Calculated properties

Rh(111) (clean surface), ordered monolayer of the thiol C11H24OS (R-SH → RS* + ½ H2, R = 11-hydroxyundecyl), molecules packed at 4.02 per nm², 1 to a cell by r2SCAN+rVV10 on rev-vdW-DF2 geometries (remark: not checked against measurements) -> ΔE_rxn per molecule (vs uncoated surface + gas, negative if favourable) -3.19 eV, WF of the uncoated surface 5.24 eV
m-hafnia, H-W pair (H_i–W_Hf), charge 0, C1 symmetry, atom: the defect's H, with 1 W and 1 Hf as neighbours by r²SCAN -> largest wavenumber from the one-atom partial Hessian (rest of the lattice frozen) 2149 cm^-1, Einstein-oscillator wavenumber ν̃_E for one atom vibrating along its second-stiffest axis in an otherwise rigid lattice 1236 cm^-1, lowest vibrational wavenumber from the single-atom partial Hessian (all other atoms frozen) 1040 cm^-1
(CH3)2NNH2* → N(CH3)2* + NH2* on Mo(110) precovered with 5.3 Br atoms/nm², supercell area of 1.12 nm² by rev-vdW-DF2 (remark: this method missed its lab check on clean surfaces' barriers; the layer rearranges into a higher form than its reference, and a lower one may exist; any barrier to entering the layer is left out) -> transition-state energy referenced to the vapour-phase reactant -0.67 eV
hydroxylated α-cristobalite SiO2(101) (single silanols, 4.9 OH/nm²), C atom (in C5H12CuNO; bonded to H, O and 2 C) of the adsorbed product of the step O-H* + Cu(dmap)2 → O-Cu(dmap)* + Hdmap (dmap = 1-dimethylamino-2-propoxo), coverage 0.61 × 10¹⁴ cm⁻² by r2SCAN on r2SCAN+rVV10 geometries (remark: the product may have lower forms) -> Bader atomic charge q(C) in the electronic ground state 0.63 e, final-state partial charge on C from Bader analysis, including the charge of the core hole -0.53 e, adsorbate Bader electron gain in the core-hole state (overstates charge transfer) 0.15
near-interface trivalent germanium (two Ge back bonds, one O back bond), SiO2 on Ge(001), 0.6 Å into the Ge from interface 1, total charge +1, reaction: Ge-H → bare Ge + H in a nearby bond by r²SCAN (remark: one path at one site in one model; a carrier stays in the bands, so the reacting atoms have another charge; only H's modes are counted; not checked against measurements) -> ZPE(TS) − ZPE(initial state), H isotope -0.066 eV, ΔE_ZPE‡ (forward, D) -0.047 eV, change in reverse barrier height due to zero-point energy, H case -0.042 eV, ZPE correction to the reverse activation energy (D) -0.030 eV, change in reaction energy due to zero-point energy, for hydrogen -0.024 eV, ZPE correction to the reaction energy (D) -0.017 eV
oxygen vacancy with incorporated sulfur near the interface between amorphous Al2O3 and the amorphous SiO2 beneath it, 0.6 Å from interface 1 on the amorphous Al2O3 side by HSE (remark: one site in one model) -> spin-only total magnetic moment of the supercell, charge state 0 0.00 μB, S–Si bond length, the shortest bond of the S atom, in charge state 0 2.050 angstrom, IAO atomic charge of S for the defect in charge state 0 -0.44 e
monoclinic gallium(III) oxide, Co incorporated on the Ga sublattice (Co_Ga), Ga site surrounded by 6 O atoms averaging 2.00 Å away, m_tot(q = 0) = 0 μB, m_tot(q = -1) = 1 μB, q = -1 not in its ground-state configuration by HSE06 + one-dimensional multiphonon theory (remark: the spin is unsure; a lower electronic state was found; a real capture probably passes through an excited state; other routes probably dominate; depends on where the coupling is taken; such values missed their lab check badly, and real capture can be far faster) -> direct multiphonon electron capture cross-section at 300 K, charge state 0 1.7e-18 cm², direct multiphonon electron capture cross-section at 150 K, charge state 0 2.1e-18 cm², direct multiphonon electron capture cross-section at 450 K, charge state 0 1.5e-18 cm², nonradiative electron capture coefficient at 300 K, direct multiphonon emission, for a center initially in charge state 0 3.8e-11 cm³/s, local Arrhenius activation energy of the electron-capture cross-section σn at about 300 K, trap charge 0 before capture -0.01 eV
bare AlN(10-10) surface, ordered monolayer of the sulfonic acid C6H6O3S (R-SO3H → RSO3* + H*, R = phenyl, H* on a surface anion) by BEEF-vdW on rev-vdW-DF2 geometries (remark: this kind of calculation missed its lab check) -> surface coverage that minimizes the energy per molecule (out of 2.59, 3.24 and 4.32) 2.59 molecules/nm²
As on Ga's site with added H near the interface of Al2O3 on As-terminated In0.5Ga0.5As(001), 5.5 Å deep in In0.5Ga0.5As, interface 1, top As-terminated In0.5Ga0.5As(001)/Al2O3 interface by HSE (remark: one site in one model; the passivant doesn't stay bonded at the defect; not checked against measurements) -> H binding energy (positive if bound) relative to interstitial H 9.1 Å into In0.5Ga0.5As, Fermi level at the In0.5Ga0.5As VBM 0.32 eV, dissociation energy to interstitial H 9.1 Å inside the In0.5Ga0.5As, Fermi level at the middle of the In0.5Ga0.5As band gap 0.63 eV, binding energy of H (positive for bound) referenced to the H interstitial 9.1 Å deep in In0.5Ga0.5As, EF at the conduction-band minimum of In0.5Ga0.5As 0.63 eV
first transition state in the aqueous oxidation of the Si-Ge bond of SiH(GeH3)(OH)-GeH3 (a cluster model of SiGe) by H2O2 with HF, 3 further explicit waters, etchant at 1 mol/L, its parts already together, multistep oxidation; at this point: Si-O forms and 5 H transfers by ωB97M-V/SMD//B3LYP-D4 -> Wiberg bond order between the central Si and the leaving Ge 0.96, partial charge on the central Si from IAO population analysis 0.72 e, leaving Ge atom charge (IAO) 0.19 e, WBI of the forming Si–O bond 0.31
the reaction HCHO* → CH2* + O* on Ru(0001) precovered with 5.9 Cl per nm², 1.02 nm² cell by harmonic transition-state theory on r2SCAN+rVV10//rev-vdW-DF2 (remark: the same calculation in rev-vdW-DF2 missed its lab check on clean surfaces' barriers; any barrier to entering the layer is left out) -> log10 of the reactive sticking coefficient at 300 °C, neglecting site blocking by the layer -3.8
H-covered Ge(110) with one adatom bound to each topmost Ge, etch step (*Ge)(*GeH)2GeCl + H2O(g) → (*Ge)(*GeH)GeCl(OH) + *GeH2 (H2O breaking the Ge-Ge chain bond), cell area 1.36 nm² by HSE06-D3(BJ)//r2SCAN+rVV10 with a ωB97M-V cluster correction (remark: r2SCAN+rVV10 missed its lab check on barriers) -> ΔE‡ relative to the adsorbed reactants 2.65 eV, saddle-point energy relative to the separated-reactant asymptote 2.43 eV, backward activation energy Ea,b 1.25 eV
diffusion of the interstitial F along the coincidence interface of Al3Sc(111) with Ta-terminated WC-type TaN(0001), 1:4 supercell match, relative rotation 0°, with the strain (-1.6% and -1.6%) applied to TaN by GGA-PBEsol (remark: the same calculation in r2SCAN missed its lab check; an idealized interface) -> segregation energy relative to the same defect in bulk Al3Sc (negative = favourable) -0.23 eV
a bilayer of boron phosphide on MoSSe (Se-Mo-S from the bottom) sliding from AbA Bc to AbA Ca stacking, sites lettered from the bottom, anions in capitals, strained to a common lattice by DFT-LDA (remark: not checked against measurements) -> unit cell length a 3.181 angstrom
Nb (niobium metal) (Im-3m), freestanding 1.17-nm-thick (110)-oriented thin film, thickness: 5 atomic layers, top-side adsorbate: ordered F at 6.4 atoms/nm², temperature: 300 K, transport direction: [001] by r²SCAN (remark: not checked against measurements) -> ballistic Landauer conductance per unit width at μ − EF = -0.2 eV 22.8 G₀/nm, ballistic Landauer conductance per unit width at μ − EF = -0.1 eV 21.4 G₀/nm, ballistic Landauer conductance per unit width at μ − EF = +0.1 eV 20.5 G₀/nm, ballistic Landauer conductance per unit width at μ − EF = +0.2 eV 19.3 G₀/nm
hexagonal lanthana (P-3m1), Zr-Ge pair (Zr_La–Ge_La), in the q = +2 charge state by r²SCAN -> Bader partial charge q on one oxygen atom lying 3.8 Å from the defect center -1.40 e, average partial charge from Bader analysis of 2 oxygen atoms 4.4 Å away from the defect center -1.39 e, Bader partial charge q on one oxygen atom lying 5.2 Å from the defect center -1.40 e
CdTe (cadmium telluride), H incorporated on the Te sublattice (H_Te) by r2SCAN+rVV10 -> nearest-neighbour distance dNN of H (neighbour: Cd), charge +1 1.92 angstrom, hydrogen displacement from the lattice site in the +1 charge state 1.05 angstrom, nearest-neighbour distance dNN of H (neighbour: Cd), charge -1 1.87 angstrom, hydrogen displacement from the lattice site in the -1 charge state 1.47 angstrom
amorphous In-Ga oxide (In:Ga = 3:1), In atom (bonded to 7 O; 3.25 Å from the defect) at interstitial H (charge +1; as a hydroxyl; nearest metals In at 2.6 Å, Ga at 2.6 Å, Ga at 2.7 Å, In at 2.9 Å and In at 2.9 Å) by r²SCAN (remark: not checked against measurements; a learned potential made the glass; without the cell's charged background, about 0.2 eV higher per unit of positive charge; with the core hole its sign may differ) -> In 1s BE shift (initial state only) vs. mean In BE of the defect-free film -0.07 eV, initial-state In 1s core-level binding energy shift relative to the same atom in the defect-free structure 0.05 eV
sapphire (aluminum oxide), Zr-Ge pair (Zr_Al–Ge_Al), charge -1, spin 1/2, about C3 symmetry, nucleus: O with 4 Al at 1.86 to 1.98 Å, 3.03 Å from the atom with the most spin, mean of 3 alike by DD-PBE0 on HSE06 geometries -> isotropic ¹⁷O hyperfine constant A_iso -18.3 MHz, ¹⁷O anisotropic hfi parameter (A∥ − a)/2 -2.33 MHz, CQ(¹⁷O) 2.26 MHz, Voronoi atomic spin population ρ 0.028 electrons
oxygen vacancy in amorphous In–Y–O (In:Y = 5:1), EF − E_CBM = 0, Δμ = 0 with respect to ½O2 by r²SCAN (remark: a learned potential made the glass; not checked against measurements; some of its traps are shallow in r2SCAN, and may ionise in a larger cell; at some sites another trap is over 1 eV lower) -> formation energy standard deviation among defect sites, charge 0 1.01 eV
bilayer of ZrSSe (Se-Zr-S from the bottom) on ZrSSe (S-Zr-Se from the bottom) in AbC CaB stacking, stacking order: bottom → top, anions: uppercase by DFT-LDA (remark: not checked against measurements) -> stacking energy relative to AbC AbC 97.58 meV per unit cell, vertical separation between the closest atomic planes of neighboring layers 3.479 angstrom
bare W(110), Cl atom (in ClSi; bonded to Si) of reacted SiCl2 (split into ClSi (on W) and Cl (on W)), coverage 0.88 per nm² by RPBE ΔSCF on r2SCAN+rVV10 geometries (remark: not checked against measurements; other products may be lower) -> ΔBE(Cl 2p3/2) vs. Cl bonded to Si in SiCl2(g) (adsorbate-free surface work function Φ added) -2.39 eV
amorphous In-Ga-Zn oxide (In:Ga:Zn = 2:1:1), O atom (neighbours Zn at 1.92 Å (which has 4 O), In at 2.04 Å (5 O), In at 2.07 Å (6 O), Ga at 2.33 Å (5 O)), defect-free, quenched sample 6, 1 eV broadening, energy scale calibrated to ZnO's measured peak by r2SCAN with a full core hole (remark: such values missed their lab check; a learned potential made the glass) -> oxygen K-edge XAS onset (0.25 Mb cross-section threshold) 531.98 eV, O K-edge absorption centroid position in the 528–548 eV window 538.85 eV, energy position of peak 1 of 4 in the O K-edge X-ray absorption near-edge structure 533.7 eV, O K-edge absorption peak energy (2nd of 4 peaks) 535.2 eV, hν at O K-edge XAS peak 3 of 4 539.9 eV, energy of the 4th of 4 peaks in the oxygen K-edge X-ray absorption spectrum 546.7 eV
zinc-blende boron arsenide, S incorporated on the As sublattice (S_As), neutral charge state, 1 unpaired electron, defect concentration 1 × 10²⁰ cm⁻³ by r2SCAN + T-matrix and Boltzmann transport (remark: this method missed its lab check; leaves out scattering by the defect's spin or reorientation) -> lattice thermal conductivity at 300 K with defect scattering from the mass difference only 271 W/(m K), κ_lat at 300 K with the defect modeled as a pure force-constant perturbation 174 W/(m K)
m-zirconium dioxide, F-La pair (F_i–La_Zr), in the q = -2 charge state by r²SCAN (remark: such values missed their lab check) -> O 1s BE shift vs. defect-free bulk in the initial-state approximation (single atom 3.0 Å from the defect centre, higher-valued of 2 environments at this distance) -0.21 eV, ΔEB(O 1s) w.r.t. perfect bulk (initial-state approx., 1 atom, 3.1 Å from defect center) -0.54 eV, ΔEB(O 1s) w.r.t. perfect bulk (initial-state approx., 1 atom, 3.3 Å from defect center) -0.38 eV, ΔEB(O 1s) w.r.t. perfect bulk (initial-state approx., 1 atom, 3.4 Å from defect center) -0.45 eV, O 1s binding energy shift from the defect-free crystal in the initial-state approximation, for one atom 3.6 Å from the defect centre (lower value of 2 site types at this distance) -0.56 eV, O 1s BE shift vs. defect-free bulk in the initial-state approximation (single atom 3.6 Å from the defect centre, higher-valued of 2 environments at this distance) -0.49 eV
Si3Ge (P-4m2) with Be on 6.25% of the Ge sites (7.5×10²⁰ cm⁻³), ordered alloy, periodic array of neutral dopants, at the undoped r2SCAN lattice, no spin-orbit coupling by TASK on r2SCAN geometries (remark: not checked against measurements) -> rms hole–defect scattering matrix element of the dopant multiplied by supercell volume Ω, for q = 0.57 Å⁻¹ at 0.32 eV from the valence band maximum 120 eV Å³
ZnF2(110), reaction Zn(en)* + 2 F* → Zn vacancy + ZnF2(en)(g) (en = ethylenediamine) at a top Zn atom (originally bonded to 5 F), 1.65 nm² cell by rev-vdW-DF2//r2SCAN+rVV10 (remark: not checked against measurements) -> energy to desorb the etch product 4.41 eV
intermediate in the aqueous oxidation of the Si-H bond of SiH(SiH3)2-H (a cluster model of silicon) by H2O2, 6 further explicit waters, etchant at 1 mol/L, multistep oxidation; at this point: adduct by B3LYP-D4/C-PCM -> d(Si–H) for the bond to the leaving group 1.554 angstrom, new-bond length d(Si–O) 2.076 angstrom, new bond–leaving group bond angle 174 deg
Si(100)-(2×1), with one OH and one H on each dimer, and every OH on the same side of the row, reaction O-H* + O-GaMe2* → (O)2GaMe* + CH4 (later ligand exchange; following O-H* + GaMe3 → O-GaMe2* + CH4; the grafted Ga is bonded to one O and one OH of the surface), 1.18 nm² cell by rev-vdW-DF2//r2SCAN+rVV10 (remark: not checked against measurements) -> energy of the separated products relative to the initial state -0.18 eV, reaction energy to the adsorbed products, before desorption -0.33 eV, E_des of the gas-phase product 0.15 eV
thermal ALD of Cu on Cu(111) from Cu(hfac)(cod), then O2, then NH3, doses: 10 Pa for 2 s then 100 Pa for 10 s then 100 Pa for 10 s, with 5 s purges, cod: 1,5-cyclooctadiene, hfac: hexafluoroacetylacetonate by a mean-field microkinetic model on optB88-vdW//rev-vdW-DF2 (worse than guessing on published processes) (remark: this model missed its lab check; the precursor already loosens a ligand as it lands; the model has no sink for the precursor's carbon, so any that stays limits growth; no sign that the precursor is stable; saturation is unsure, as dense layers rebuild the surface) -> maximum ALD window temperature in a 50–400 °C scan 375 °C
GaN (gallium(III) nitride), F in an interstitial position (F_i), +1 charge state, 1 × 10²⁰ defects per cm³, excluding scattering by free carriers, isotropic average by r2SCAN + T-matrix and Boltzmann transport (remark: this method missed its lab check on dopants that give free carriers; the defect's scattering is probably a little low; rough, as an atom is too loosely held to be harmonic; its structure depends on the supercell's size) -> phonon thermal conductivity at 300 K with mean free paths limited to 20 nm by boundary scattering 16.7 W/(m K), phonon thermal conductivity at 300 K with mean free paths limited to 100 nm by boundary scattering 37.3 W/(m K), phonon thermal conductivity at 300 K with mean free paths limited to 1000 nm by boundary scattering 68.4 W/(m K)
orthorhombic (Pca2_1) ZrO2(111) ferroelectric capacitor with Co(0001) electrodes at zero bias, 6 cation planes thick, hcp Co strained to fit the film, abrupt single-domain model, polarization counted from cubic fluorite, planes counted from the interface that the polarization points away from by r2SCAN+rVV10 (remark: not checked against measurements; an electrode reconstructed) -> layer-resolved density of states at EF for cation layer 1 0.039 per eV per cation, layer-resolved density of states at EF for cation layer 2 0.0022 per eV per cation, layer-resolved density of states at EF for cation layer 3 0.00015 per eV per cation, layer-resolved density of states at EF for cation layer 4 0.00025 per eV per cation, layer-resolved density of states at EF for cation layer 5 0.0039 per eV per cation, layer-resolved density of states at EF for cation layer 6 0.079 per eV per cation